DFT results

r2SCAN+U run on NiSnS2O8 (C2/m), (100) facet, terminated by half a layer of O, with O beneath finished: surface energy σ = 0.38 J m-2
r2SCAN with HSE06 band edges run on Zn7P10 (Fdd2), Ge-for-P substitution, 16b site (0.05, 0.37, 0.6) finished: zero-phonon line energy E_ZPL for capture of an electron by the defect with charge 0 = 1.52 eV, relaxation energy for electron capture in charge state 0 = 0.20 eV, avg. phonon energy (e⁻ capture at q = 0) = 23 meV, lower bound on the electron–phonon coupling strength (Huang–Rhys S) for electron capture at defect charge 0 = 8.9, classical barrier height Eb for radiationless electron capture at defect charge 0 = 2.12 eV, PL peak position for radiative electron capture by the 0 charge state = 1.32 eV
r2SCAN+rVV10 with HSE06 band edges run on Bi2Mg2Ca (P-3m1), O-for-Bi substitution finished: transition level ε(0/+1) measured from the VBM = 0.53 eV, transition level ε(0/+1) measured down from the CBM = 0.59 eV, transition level ε(−1/0) measured from the VBM = 0.83 eV, transition level ε(−1/0) measured down from the CBM = 0.28 eV
HSE06 run on o-HfO2 (Pca21), complex formed by an Y-for-Hf substitution and an Y-for-Hf substitution finished: metastable transition level ε(−1/0) measured from the VBM = 0.88 eV, metastable transition level ε(−1/0) measured down from the CBM = 5.21 eV, metastable transition level ε(−2/−1) measured from the VBM = 0.74 eV, metastable transition level ε(−2/−1) measured down from the CBM = 5.35 eV
r2SCAN run on Nb, vacancy-assisted diffusion of substitutional Au on Nb sites finished: Em (3D) = 1.09 eV, maximum E_saddle among steps that move the dopant = 1.09 eV, diffusivity activation energy EA = 3.65 eV, energy of vacancy formation = 2.82 eV, solute-vacancy binding energy (positive = attractive) = 0.26 eV
r2SCAN with HSE06 band edges run on rosiaite-type CaSb2O6, O vacancy finished: zero-phonon line energy E_ZPL for capture of an electron by the defect with charge +2 = 2.45 eV, relaxation energy for electron capture in charge state +2 = 1.39 eV, avg. phonon energy (e⁻ capture at q = +2) = 41 meV, lower bound on the electron–phonon coupling strength (Huang–Rhys S) for electron capture at defect charge +2 = 33.5, classical barrier height Eb for radiationless electron capture at defect charge +2 = 0.20 eV, PL peak position for radiative electron capture by the +2 charge state = 1.06 eV
HSE06 run on ordered CuGa0.5Al0.5Te2 (I-42m), (103) facet, terminated by half a layer of Cu, with Te and Al beneath, from the bulk band edges finished: ionisation energy = 5.11 eV
r2SCAN+rVV10 run on Cs3Nb2Br9 (P63/mmc), (0001) surface, ending in Cs over 3 Br, from the bulk band edges finished: electron affinity (EA) = 3.69 eV